Calculated properties

Task: estimate the r2SCAN-L result for a Mo-on-Sn substitution (Mo(Sn)) in L12 SnPd3 (space group Pm-3m) (on 1 of 8 sublattice sites) (remark: doubtful: the moment doesn't fit the electron count, so bands are partly filled on this k-mesh).
Answer: net spin moment of the cell 1.851 μB and largest spin moment on one atom 1.352 μB

Task: estimate the PBEsol result for a neutral Li vacancy (V(Li)) in Li2Cs3Br5 (space group Imm2) (30-atom host supercell) (remark: doubtful).
Answer: net spin moment of the cell 0.318 μB and largest spin moment on one atom 0.139 μB

Q: What does PBEsol0 give for an Au-on-Ga substitution (Au(Ga)) (site 1 of 3) in Ga7Te10 (space group R32) (on 1 of 14 sublattice sites) (remark: doubtful)?
A: The net spin moment of the cell is 1.999 μB.

Q: What does r2SCAN give for an O-on-Cl substitution (O(Cl)) in Cs3Cl2Br (space group P-3m1) (on 1 of 8 sublattice sites)?
A: The net spin moment of the cell is 1.002 μB.

Task: estimate the vdW-DF-C09 result for a B-on-C substitution (B(C)) (site 6 of 8) in TiSi7C8 (space group Cm) (on 1 of 16 sublattice sites).
Answer: net spin moment of the cell 1 μB and largest spin moment on one atom 0.322 μB

Task: estimate the r2SCAN+D3(BJ) result for a Co-on-Cu substitution (Co(Cu)) in CuC2N3 (space group Cmcm) (on 1 of 8 sublattice sites).
Answer: net spin moment of the cell 2 μB and largest spin moment on one atom 1.688 μB

Q: What does r2SCAN give for Se substituting for Cl (1-fold site) in H4Pb2CuO4Cl2 (space group P4mm) (1 in 4)?
A: The net spin moment of the cell is 3 μB and the largest spin moment on one atom is 0.794 μB.

Q: What does WC give for a neutral O vacancy (site 7 of 8) in MgFe2P2O8 (space group P1) (26-atom cell)?
A: The net spin moment of the cell is 16 μB and the largest spin moment on one atom is 3.550 μB.

Task: estimate the r2SCAN+D3(BJ) result for a Ru-on-Ga substitution (Ru(Ga)) in cubic GaN (on 1 of 16 sublattice sites).
Answer: net spin moment of the cell 0.926 μB and largest spin moment on one atom 0.474 μB

Q: What does PBEsol give for a neutral As vacancy (V(As)) in Fr2AsOF5 (space group I4mm) (36-atom host supercell)?
A: The net spin moment of the cell is 1 μB and the largest spin moment on one atom is 0.183 μB.

Q: What does r2SCAN+rVV10 give for a Rh-on-Ge substitution (Rh(Ge)) in α-cristobalite GeO2 (on 1 of 8 sublattice sites)?
A: The net spin moment of the cell is 1 μB and the largest spin moment on one atom is 0.659 μB.

Q: What does rMS-RPBEl give for a P-on-O substitution (P(O)) (5-fold site) in V2Ba3O8 (space group R-3m) (x_P = 12.5%)?
A: The net spin moment of the cell is 1 μB and the largest spin moment on one atom is 0.344 μB.

Q: What does LDA+U give for a neutral C interstitial in RbCrC2O6 (space group R-3) (40-atom cell)?
A: The net spin moment of the cell is 12 μB and the largest spin moment on one atom is 2.926 μB.

Task: estimate the PBEsol result for a Ga-on-Si substitution (Ga(Si)) (site 3 of 4) in SnGeSi4N8 (space group Pm) (on 1 of 8 sublattice sites) (remark: doubtful: the moment doesn't fit the electron count, so bands are partly filled on this k-mesh).
Answer: net spin moment of the cell 0.669 μB and largest spin moment on one atom 0.182 μB

Q: What does LDA+U give for F substituting for O in ilmenite NiTiO3 (space group R-3) (1 in 24) (remark: not the ground state)?
A: The net spin moment of the cell is 15 μB and the largest spin moment on one atom is 1.664 μB.

Task: estimate the HSE06 result for a K-on-Ba substitution (K(Ba)) in IrNbBa2O6 (space group Fm-3m) (on 1 of 8 sublattice sites) (remark: doubtful).
Answer: net spin moment of the cell 1 μB

Q: What does HSEsol give for the neutral La self-interstitial (La(i)) in Fe2LaBa3O9 (space group P-3m1) (30-atom host supercell)?
A: The net spin moment of the cell is 13 μB and the largest spin moment on one atom is 4.074 μB.

Task: estimate the r2SCAN result for a neutral H interstitial in MnCr2GeS6 (space group R3) (30-atom cell).
Answer: net spin moment of the cell 32 μB and largest spin moment on one atom 4.318 μB

Task: estimate the HSE03 result for a Zn-on-Mn substitution (Zn(Mn)) in φ-Al10Mn3 (on 1 of 6 sublattice sites) (remark: doubtful).
Answer: net spin moment of the cell 15.65 μB

Q: What does r2SCAN+D3(BJ) give for neutral Li on the Nb site (Li(Nb)) in NbLi3O4 (space group Pmn21) (32-atom host supercell)?
A: The net spin moment of the cell is 4 μB and the largest spin moment on one atom is 1.044 μB.

Q: What does r2SCAN give for an As-on-O substitution (As(O)) (4-fold site) in α-V2Zn3O8 (on 1 of 16 sublattice sites)?
A: The net spin moment of the cell is 1 μB and the largest spin moment on one atom is 0.353 μB.

Q: What does r2SCAN give for a neutral Eu vacancy (V(Eu)) in EuRbAsS3 (space group P21/c) (24-atom host supercell)?
A: The net spin moment of the cell is 19 μB and the largest spin moment on one atom is 6.565 μB.

Task: estimate the AK13 result for a Lu-on-Mg substitution (Lu(Mg)) (4-fold site) in Mg3BN3 (space group P63/mmc) (on 1 of 24 sublattice sites) (remark: doubtful).
Answer: net spin moment of the cell 0.779 μB and largest spin moment on one atom 0.094 μB

Task: estimate the r2SCAN+D4 result for P substituting for Se in AuGaSe2 (space group P42/m) (1 in 16) (remark: doubtful: it relaxed to a cell whose proportions differ from the given one's by over 8%).
Answer: net spin moment of the cell 1 μB and largest spin moment on one atom 0.341 μB